Calculated properties

| compound | space group | system | lab value | method | remark | net moment [μB/atom] |
|---|---|---|---|---|---|---|
| SrNiPt3S5O3 | Cm | - | - | HISS | - | 0.15 |
| Ce2CoRuSi2 | P-4m2, #115 | - | - | PBEsol+SOC | - | 0.24 |
| CoF4Rb2 | I4/mmm, #139 | under uniaxial strain of +2% in the [110] direction | - | r²SCAN-L | - | 0.43 |
| CoRu5Sn6 | C2/m, #12 | biaxially strained by +2.4% in the (001) plane | - | TM | doubtful | 0.04 |
| EuHgPb | P63mc | - | - | HISS | - | 2.34 |
| Dy2O2Se | P-3m1 | - | - | HSEsol | - | 2.00 |
| S6Se4VZr4 | P3m1, #156 | - | - | rVV10 | - | 0.07 |
| O4TiV | I41md, #109 | under uniaxial strain of +1% in the [100] direction | - | HSE | - | 0.17 |
| CoRu5 | Amm2, #38 | - | - | r²SCAN | - | 0.21 |
| As2Mg6Mn | P-62m, #189 | +1.5% uniaxial deformation along [0001], cell otherwise fixed | - | LDA | - | 0.38 |
| CoGeO3 | R32 | - | - | AM05 | - | 0.60 |
| Fe3Ni | Cmmm | - | - | r²SCAN+rVV10 | - | 2.20 |
| Al3FeZr2 | R-3m, #166 | up-up-down-down magnetic structure | - | SOGGA | - | 0.00 |
| CaO4Pu | R-3m, #166 | - | - | GGA-PBEsol | - | 0.33 |
| CdI4V | C2/m, #12 | - | - | TASK | - | 0.50 |
| cubic cobalt monoxide | Fm-3m, #225 | biaxially strained by -1.6% in the (110) plane | - | LAK | not the ground state | 1.50 |
| AlCoMnRh | F-43m, #216 | - | - | LDA+SOC | - | 1.01 |
| LiFeS2 | I41/amd | - | - | GGA-PBEsol | - | 0.63 |
| ScMnGe | P-62m | - | - | PBEsol+SOC | - | 0.88 |
| PtS8Sn2V | P-3m1, #164 | FM state | - | vdW-DF | - | 0.08 |
| InGaCrAlO6 | R3 | spins up-up-down | - | r²SCAN | - | 0.10 |
| FeInS7Y3 | P63, #173 | using the La3FeInS7 cell parameters | - | HSE | - | 0.33 |
| MgCu2-type Fe2Zr | - | using the NpFe2 cell parameters | unstrained Fe2Zr (C15, Fd-3m): saturation moment per atom 1.07 μB | r²SCAN | doubtful: a control may not isolate what it is meant to, or may not be quite as described | 1.15 |
| Cl6GeMn2 | C2/m, #12 | spiral magnetic structure, 90° turn angle | - | rVV10 | - | 0.00 |